DFT results

We ran r2SCAN+U on NaCr(CO3)(SO4) (P2_1, No. 4) and found that its mean atomic volume is 12.6 Å^3/atom. We ran r²SCAN on MoNiRu2 intermetallic (P4/mmm, No. 123) and found that its mean atomic volume is 13.2 Å^3/atom. We ran r²SCAN on Ag3ClF4 (Cc, No. 9) and found that its mean atomic volume is 16.9 Å^3/atom. When LiLaAmSbO6 (P-1) is calculated with r²SCAN, the mean atomic volume is 12.6 Å^3/atom.